First-principles data

HSE predicts that Au2Al [I4/mcm, #140] (remark: doubtful: it includes the strain energy of another functional's geometry) has a formation energy per atom of -0.23 eV/atom. Experiment gives Au2Al (phase not stated) a formation enthalpy of -25 kcal/mol (298 K). DFT-LDA gives Sb2AlAs3 [P-3m1, #164] a formation energy per atom of -0.05 eV/atom.